Calculated properties

* MgBe₂As₂ (P-3m1, No. 164): r²SCAN with spin-orbit coupling spin splitting at the valence edge in r2SCAN 0.000 meV, Rashba coefficient of the valence edge in r2SCAN 0.00 eV Å, spin splitting at the conduction edge in r2SCAN 0.000 meV, Rashba coefficient of the conduction edge in r2SCAN 0.00 eV Å, valley splitting of the valence edge in r2SCAN 0.000 meV
* CuBe₂AlSe₄ (Pc, No. 7): r²SCAN with spin-orbit coupling spin splitting at the valence edge in r2SCAN 0.000 meV, Rashba coefficient of the valence edge in r2SCAN 0.02 eV Å, spin splitting at the conduction edge in r2SCAN 0.000 meV, Rashba coefficient of the conduction edge in r2SCAN 0.03 eV Å, valley splitting of the valence edge in r2SCAN 0.000 meV
* Re₃PS₃ (P-1, No. 2): r²SCAN with spin-orbit coupling spin splitting at the valence edge in r2SCAN 0.000 meV, Rashba coefficient of the valence edge in r2SCAN 0.00 eV Å, spin splitting at the conduction edge in r2SCAN 0.000 meV, Rashba coefficient of the conduction edge in r2SCAN 0.00 eV Å, valley splitting of the valence edge in r2SCAN 0.000 meV
* ZrS₂ (P-3m1, No. 164): r²SCAN with spin-orbit coupling spin splitting at the valence edge in r2SCAN 0.000 meV, Rashba coefficient of the valence edge in r2SCAN 0.00 eV Å, spin splitting at the conduction edge in r2SCAN 0.000 meV, Rashba coefficient of the conduction edge in r2SCAN 0.00 eV Å, valley splitting of the valence edge in r2SCAN 0.000 meV
* K₂AuBi (Cmcm, No. 63): r²SCAN with spin-orbit coupling spin splitting at the valence edge in r2SCAN 0.000 meV, Rashba coefficient of the valence edge in r2SCAN 0.00 eV Å, spin splitting at the conduction edge in r2SCAN 0.000 meV, Rashba coefficient of the conduction edge in r2SCAN 0.00 eV Å, valley splitting of the valence edge in r2SCAN 0.000 meV
* AgCuSe (Cmcm): r²SCAN with spin-orbit coupling spin splitting at the valence edge in r2SCAN 0.000 meV, Rashba coefficient of the valence edge in r2SCAN 0.00 eV Å, spin splitting at the conduction edge in r2SCAN 0.000 meV, Rashba coefficient of the conduction edge in r2SCAN 0.00 eV Å, valley splitting of the valence edge in r2SCAN 0.000 meV
* CdS₂O₇ (P2₁, No. 4): r²SCAN with spin-orbit coupling spin splitting at the valence edge in r2SCAN 1 meV, Rashba coefficient of the valence edge in r2SCAN 0.03 eV Å, spin splitting at the conduction edge in r2SCAN 0.000 meV, Rashba coefficient of the conduction edge in r2SCAN 0.00 eV Å, valley splitting of the valence edge in r2SCAN 0.000 meV
* LuAcS₃ (Pnma, No. 62): r²SCAN with spin-orbit coupling spin splitting at the valence edge in r2SCAN 0.000 meV, Rashba coefficient of the valence edge in r2SCAN 0.00 eV Å, spin splitting at the conduction edge in r2SCAN 0.000 meV, Rashba coefficient of the conduction edge in r2SCAN 0.00 eV Å, valley splitting of the valence edge in r2SCAN 0.000 meV
* Rb₂BaOsO₆ (R-3, No. 148): r²SCAN with spin-orbit coupling spin splitting at the valence edge in r2SCAN 0.000 meV, Rashba coefficient of the valence edge in r2SCAN 0.00 eV Å, spin splitting at the conduction edge in r2SCAN 0.000 meV, Rashba coefficient of the conduction edge in r2SCAN 0.00 eV Å, valley splitting of the valence edge in r2SCAN 0.000 meV
* KIn₃S₄ (I422, No. 97): r²SCAN with spin-orbit coupling spin splitting at the valence edge in r2SCAN 3 meV, Rashba coefficient of the valence edge in r2SCAN 0.04 eV Å, spin splitting at the conduction edge in r2SCAN 45 meV, valley splitting of the valence edge in r2SCAN 0.000 meV
* Nb₂Co₂GaSb (R3m, No. 160): r²SCAN with spin-orbit coupling spin splitting at the valence edge in r2SCAN 0.000 meV, Rashba coefficient of the valence edge in r2SCAN 0.04 eV Å, spin splitting at the conduction edge in r2SCAN 1 meV, Rashba coefficient of the conduction edge in r2SCAN 0.08 eV Å, share of the conduction edge's spins on one axis in r2SCAN 95 %
* BiRhSe (P2₁3, No. 198): r²SCAN with spin-orbit coupling spin splitting at the valence edge in r2SCAN 212 meV, spin splitting at the conduction edge in r2SCAN 7 meV, valley splitting of the valence edge in r2SCAN 212 meV